Simulation summary

Calculations on NaY3Sc4Si3Te [#129] with r2SCAN meta-GGA yield an elongation of the crystal's equilibrium form of 1, a Wulff shape flatness of 4.13, a largest {hkl} Wulff area fraction of 69 %, a Wulff-averaged surface energy of 0.48 J/m², an energy of formation of a 5 nm nanocrystal of -0.596 eV atom⁻¹ and a sphericity of the equilibrium crystal shape of 0.66. Calculations on Cs11Sb3O13 [P1] with HSE06 hybrid DFT yield a calculated band gap of 2.15 eV. With r2SCAN meta-GGA, we obtain for ordered Cd0.125Zn0.875Se [#216] a bulk modulus K of 63 GPa. With G0W0 with spin-orbit coupling, we obtain for CsW3S7 [C2] a calculated band gap of 2.07 eV.